Simulation summary

With r2SCAN with HSE06 band edges, we obtain for PdSn4 on a β-Ga2O3(001) substrate (remark: this method failed its lab check) a Schottky barrier Φn of 1.11 eV and a Schottky barrier Φp of 3.08 eV. With dielectric-dependent PBE0, we obtain for Ga0.7Hf0.3O1.65 deposited on Si3Ge (remark: a learned potential made the glass; this method failed its lab check) a calculated insulator band gap of 5.284 eV. With r2SCAN+rVV10, we obtain for B2 TbMg(110) grown on orthorhombic BaCu2Se2(001) a shortest interfacial contact distance of 2.49 Å. Calculations on rhombohedral Fe2O3(0001) contacted by WC-type MoP(0001) with r2SCAN+rVV10 with HSE06 band edges (remark: this method failed a lab check: a barrier's change between two metals on one substrate) yield a Schottky barrier Φn of 1.02 eV and a Schottky barrier Φp of 2.42 eV.